First-principles data

CsIrV2O8 in P-3 was studied in r²SCAN, where its mean atomic volume equals 17.6 Å3/atom.

Within r²SCAN, MoPd5Au2 in I4/mmm is found to have a mean atomic volume of 15.6 Å3/atom.

Nb2PdSn in P4/mmm was studied in r²SCAN, where its mean atomic volume equals 17.7 Å3/atom.

Within r²SCAN, FePt3O8 in P63mc is found to have a mean atomic volume of 11.7 Å3/atom.

Mn2ZrWO8 in Cmmm was studied in r2SCAN+U, where its mean atomic volume equals 11.6 Å3/atom.

Sc3Au2Zn7 in R-3m was studied in r²SCAN, where its mean atomic volume equals 16.7 Å3/atom.

Within r2SCAN+U, Sr2MnTaO6 in C2/m is found to have a mean atomic volume of 12.5 Å3/atom.

Within r²SCAN, Gd3InS6 in Pnnm is found to have a mean atomic volume of 21.9 Å3/atom.

Within r²SCAN, Li4CeSc3Se8 in R-3m is found to have a mean atomic volume of 21.9 Å3/atom.

SrMg2Zn in Cmcm was studied in r²SCAN, where its mean atomic volume equals 26.8 Å3/atom.

Within r2SCAN+rVV10, IBrCl in P1 is found to have a mean atomic volume of 36.2 Å3/atom.

Ti3Rh2Pt in Cmmm was studied in r²SCAN, where its mean atomic volume equals 15.0 Å3/atom.